Computed values

| crystal | case | method | remark | infrared intensity per cell of a single line as high as the gain peak [km/mol] |
|---|---|---|---|---|
| Si(100)-(2×1) with the dangling bond of each dimer atom saturated by H | gain peak (mostly the antisymmetric C-H stretch of CH3 bonded to Si) in the infrared difference spectrum (after less before, reacting groups only, field normal to the surface, 20 cm-1 line width) of the step Si-H* + SiMe3Cl → Si-SiMe3* + HCl, cell area 1.2 nm² | r2SCAN+rVV10 | not checked against measurements; this method's intensities are noisy on Si and Ge, and weak ones by twofold or more; the product may have lower forms | 12 |
| β-Si3N4(0001) (NH2: 6.0 nm⁻², NH: 6.0 nm⁻²) | gain peak (mostly the symmetric N-H stretch of hydrogen-bonded NH2 bonded to Si) in the infrared difference spectrum (after less before, reacting groups only, field normal to the surface, 20 cm-1 line width) of the step N-H* + HfCp(NMe2)3 → N-Hf(C5H5)(NMe2)2* + HNMe2, cell area 1.5 nm² | r2SCAN+rVV10 | not checked against measurements; the product may have lower forms | 32 |